DFT (r2SCAN) gives TiCo2Zn (space group Fm-3m, no. 225) a magnetic moment per atom of 0.00 Bohr magnetons per atom.
DFT (PBEsol) predicts that LiGa2VN4 (space group I-42m) has a magnetic moment per atom of 0.00 Bohr magnetons per atom.
DFT (r2SCAN) gives Sc3Ir3SnP2 (space group P-62m) a magnetic moment per atom of 0.00 Bohr magnetons per atom.
DFT (r2SCAN) gives Zn6SnO8 (space group Fm-3m, no. 225) a magnetic moment per atom of 0.00 Bohr magnetons per atom.
DFT (r2SCAN) gives Li2LaSiN3 (space group C2/m) a magnetic moment per atom of 0.00 Bohr magnetons per atom.
r2SCAN+rVV10 gives LuCuS2 (space group P2_1/c, no. 14) a magnetic moment per atom of 0.00 Bohr magnetons per atom.
rev-vdW-DF2 gives Pt2ScTe6 (space group P-3m1, no. 164) a magnetic moment per atom of 0.00 Bohr magnetons per atom.
r2SCAN+rVV10 gives ReIrB4 (space group Pmm2, no. 25) a magnetic moment per atom of 0.00 Bohr magnetons per atom.
DFT (PBEsol) gives ordered Rb0.5Li0.5CdBi (space group P-3m1, no. 164) a magnetic moment per atom of 0.00 Bohr magnetons per atom.
hybrid DFT (HSE06) predicts that niobium pentoxide (space group C2, no. 5) has a magnetic moment per atom of 0.00 Bohr magnetons per atom.
r2SCAN+D4 predicts that ScSeBr (space group Pmmn) has a magnetic moment per atom of 0.00 Bohr magnetons per atom.
HSE06+D3 gives CsPb2Br5 (space group Cmmm, no. 65) a magnetic moment per atom of 0.00 Bohr magnetons per atom.
r2SCAN+rVV10 gives diniobium carbide (space group P-3m1, no. 164) a magnetic moment per atom of 0.00 Bohr magnetons per atom.
r2SCAN+rVV10 predicts that InSnBr3 (space group R3c, no. 161) has a magnetic moment per atom of 0.00 Bohr magnetons per atom.
r2SCAN+rVV10 gives AgCuThTe3 (space group Cmcm, no. 63) a magnetic moment per atom of 0.00 Bohr magnetons per atom.
DFT (PBEsol) predicts that CaMgPb2 (space group P4/mmm, no. 123) has a magnetic moment per atom of 0.00 Bohr magnetons per atom.
DFT (PBEsol) gives LiTiPd2 (space group Fm-3m, no. 225) a magnetic moment per atom of 0.00 Bohr magnetons per atom.
DFT (r2SCAN) predicts that Pd5SnSi (space group P4/mmm, no. 123) has a magnetic moment per atom of 0.00 Bohr magnetons per atom.
DFT (PBEsol) predicts that Hf2AuN (space group P6_3/mmc, no. 194) has a magnetic moment per atom of 0.00 Bohr magnetons per atom.
r2SCAN+rVV10 predicts that Ag2HgF4 (space group Pbam, no. 55) has a magnetic moment per atom of 0.00 Bohr magnetons per atom.
hybrid DFT (HSE06) predicts that tetragonal silver gallium sulfide has a magnetic moment per atom of 0.00 Bohr magnetons per atom.
DFT (r2SCAN) gives NiGe2S2 (space group P2_1/c, no. 14) a magnetic moment per atom of 0.00 Bohr magnetons per atom.
DFT (r2SCAN) predicts that half-Heusler lanthanum platinum bismuthide has a magnetic moment per atom of 0.00 Bohr magnetons per atom.
DFT (r2SCAN) gives AcBiF6 (space group Pm-3, no. 200) a magnetic moment per atom of 0.00 Bohr magnetons per atom.